| compound | space group | system | functional | remark | result |
|---|---|---|---|---|---|
| amorphous InGaZnO4 | - | O atom (neighbours Zn at 1.96 Å (which has 4 O), Zn at 2.03 Å (4 O), In at 2.19 Å (6 O), In at 2.23 Å (6 O); 2.58 Å from the defect) at an O vacancy (charge +2; the missing O was bonded to 1 Ga and 2 Zn; nearest metals Zn at 2.2 Å, Ga at 2.5 Å, Zn at 2.8 Å, Ga at 3.1 Å and Ga at 3.5 Å) | r2SCAN meta-GGA | not checked against measurements; a learned potential made the glass; without the cell's charged background, about 0.2 eV higher per unit of positive charge; with the core hole its sign may differ | initial-state O 1s binding-energy shift (relative to its element's mean in the defect-free film) 0.15 eV; initial-state O 1s binding-energy shift (relative to the same atom without the defect) 0.67 eV |
| Ca₅Pd₆Ge₆ | Im3̄m, no. 229 | cell and coordinates from the r²SCAN meta-GGA | PBEsol + Boltzmann transport with a constant relaxation time | the same calculation in r2SCAN missed its lab check on Hall coefficients for a constant mean free path; the mean Hall coefficient's sign depends on the scattering that is assumed | ordinary weak-field Hall coefficient at 295 K (negative if electron-like) -0.350 ×10⁻¹⁰ m³/C |
| bare Ru(0001) | - | ordered monolayer of the amine C6H7N (R-NH2 → RNH2*, R = phenyl), 4.54 molecules per nm², 2 per cell | rev-vdW-DF2 | this kind of calculation missed its lab check; not every molecule is bonded to the surface | monolayer thickness (from the uncoated surface's top atom to the molecules', not counting H) 6.1 Å |
| SiC | P6₃mc, no. 186 | 4H phase, stretched in the [21̄1̄3] direction, transverse and shear stresses relaxed | HSE06 on r2SCAN geometries | on a coarse k-mesh that may miss the band edges | band gap (at r2SCAN's highest stress) 1.90 eV |
| amorphous In-Ga-Zn oxide (In:Ga:Zn = 4:2:3) | - | O atom (neighbours Zn at 2.02 Å (which has 4 O), Zn at 2.05 Å (4 O), Zn at 2.11 Å (4 O), In at 2.13 Å (5 O); 2.62 Å from the defect) at an O vacancy (charge 0; the missing O was bonded to 2 In, 1 Ga and 1 Zn; nearest metals In at 1.7 Å, Zn at 1.9 Å, In at 2.5 Å, Ga at 2.6 Å and Zn at 3.5 Å) | r2SCAN meta-GGA | such values missed their lab check; a learned potential made the glass; it may ionize in a larger cell | quadrupole coupling C_Q of ¹⁷O 3.32 MHz; field-gradient asymmetry η 0.14 |
| zinc-blende GeSi | F4̄3m, no. 216 | Y-for-Ge substitution (YGe), Δμ_i = 0 for all elements, relative to the elemental phases | HSE06 hybrid DFT | not converged with the cell's size; a hybrid suits this metal reservoir poorly; not checked against measurements | formation energy with Fermi level at valence band top (charge +1) 2.27 eV; formation energy with Fermi level at valence band top (charge 0) 2.44 eV |
| methylated a-SiO₂ representing SiOCH, with surface densities of 2.8 nm⁻² for Si-CH₃ and 1.4 nm⁻² for OH | - | RuO4 adsorbed on a full inhibitor layer of (dimethylamino)dimethyl(octyl)silane (bound by SiMe2(nOct)(NMe2) + H* → SiC10H23* + C2H7N; 0.7 per nm²), 1.45 nm² supercell | HSE06-D3(BJ)//r2SCAN+rVV10 | not checked against measurements; one patch of a glass that a learned potential made; the slab may have a lower form | molecular adsorption energy (negative if bound) -0.46 eV |
| amorphous In-Ga-Zn oxide (In:Ga:Zn = 2:1:1) | - | O atom (bonded to 3 In at 2.06 to 2.20 Å), defect-free, quenched sample 5 | r2SCAN with semicore states | such values missed their lab check; a learned potential made the glass | quadrupole coupling C_Q of ¹⁷O 3.66 MHz |
| layer of adsorbed acetylacetonate ligands on the Co/Si-terminated CoSi(100) surface | - | 1.17 nm² cell, acac: acetylacetonate | r2SCAN+rVV10//rev-vdW-DF2 | not checked against measurements; the slab's lower magnetic state isn't used | mean formation energy per adsorbate (0.9 per nm², against CH4(g), H2O(g) and H2(g)) 4.05 eV; mean formation energy per adsorbate (1.7 per nm², against CH4(g), H2O(g) and H2(g)) 4.02 eV; mean formation energy per adsorbate (2.6 per nm², against CH4(g), H2O(g) and H2(g)) 4.60 eV; mean formation energy per adsorbate (3.4 per nm², against CH4(g), H2O(g) and H2(g)) 4.83 eV; mean formation energy per adsorbate (4.3 per nm², against CH4(g), H2O(g) and H2(g)) 5.22 eV; mean formation energy per adsorbate (5.1 per nm², against CH4(g), H2O(g) and H2(g)) 5.59 eV |
| Ge(111), with one H on each top Ge atom | - | etch step (*Ge)3GeF + F2(g) → (*Ge)2GeF2 + *GeF (F2 breaking the Ge-Ge back bond), 1.25 nm² cell | HSE06-D3(BJ)//r2SCAN+rVV10 | its k-points omit Γ, so the gap may be too wide | calculated gap of the thin slab with its surface states (before the step) 1.82 eV; highest occupied level of the slab (before the step, relative to vacuum) -5.17 eV; lowest unoccupied level of the slab (before the step, relative to vacuum) -3.36 eV; calculated gap of the thin slab with its surface states (after the step, with any gaseous product gone) 1.95 eV; highest occupied level of the slab (after the step, with any gaseous product gone, relative to vacuum) -5.41 eV; lowest unoccupied level of the slab (after the step, with any gaseous product gone, relative to vacuum) -3.46 eV |
| zinc-blende AlP | F4̄3m, no. 216 | B-for-Al substitution (BAl), Δμ_i = 0 for all elements, relative to the elemental phases | rev-vdW-DF2 with HSE06 band edges | not checked against measurements | formation energy with Fermi level in mid gap 1.74 eV; most stable charge with Fermi level in mid gap 0.00 e |
| trigonal Te | P3121 | Br on Te's site | HSE06 hybrid DFT | - | distance from the Br atom to its nearest neighbour, Te (charge +1) 2.89 Å; displacement of the Br atom from the lattice site (charge +1) 0.55 Å; distance from the Br atom to its nearest neighbour, Te (charge 0) 2.69 Å; displacement of the Br atom from the lattice site (charge 0) 0.51 Å; distance from the Br atom to its nearest neighbour, Te (charge -1) 2.63 Å; displacement of the Br atom from the lattice site (charge -1) 0.68 Å |
| a-HfO₂ with a surface OH coverage of 6.7 per nm² | - | reaction OH* + Hacac → acac* + H2O (Hacac = acetylacetone (enol)), 1.19 nm² surface unit cell, gas-phase pressure of 10 Pa | transition-state theory on ωB97M-V//r2SCAN+rVV10 | r2SCAN+rVV10 missed its lab check on sticking probabilities; one patch of a glass that a learned potential made | Arrhenius activation energy of the reaction from the adsorbed state (250 °C) 0.46 eV; log10 of the rate constant of the reaction from the adsorbed state in s⁻¹ (250 °C) 8.4; log10 of the reverse rate constant in s⁻¹ (250 °C) 9.3; log10 of the reaction probability per collision (250 °C) 0.0 |
| diamond cubic Si | Fd-3m | Sn on Si's site next to interstitial H, net spin 0 μB at charge +1 and 1 μB at charge 0, in a metastable form at charge +1 | HSE06 hybrid DFT | one charge is never the lowest (negative U); such values missed their lab check | relaxation energy (charge +1, from the geometry of charge 0) 0.10 eV; Huang Rhys factor (charge +1, from the geometry of charge 0) 8.2; effective phonon energy (charge +1, along the +1/0 configuration coordinate) 13 meV; relaxation energy (charge 0, from the geometry of charge +1) 0.14 eV; Huang Rhys factor (charge 0, from the geometry of charge +1) 9.1; effective phonon energy (charge 0, along the +1/0 configuration coordinate) 16 meV |
| fragmentation of surface-bound SiH₃OCH(CH₂N(CH₃)₂)(CH₃) into SiH₃ and 1-dimethylamino-2-propanolate (dmap) adsorbates on δ-Ni₂Si(100) with nickel termination (lattice constants b < a < c) | - | dmap: 1-dimethylamino-2-propoxide | r2SCAN+rVV10//rev-vdW-DF2 | not checked against measurements | reaction energy (each species adsorbed separately) -0.14 eV |
| gas-phase reaction Co(EtCp)2 + H2O → Co(EtCp)(OH) + EtCpH | - | - | ωB97M-V//PBE0-D3(BJ) | not checked against measurements; a ground state's spin is unsure; the products need a change of spin; the barrier from the reactants' complex may be much higher | activation enthalpy at 298 K (one step, from separated reactants) 115.6 kJ/mol; Gibbs energy of activation at 298 K and 1 bar (one step, from separated reactants) 157 kJ/mol; Gibbs energy of activation at 500 K and 1 bar (one step, from separated reactants) 187 kJ/mol; Gibbs energy of activation at 700 K and 1 bar (one step, from separated reactants) 218 kJ/mol |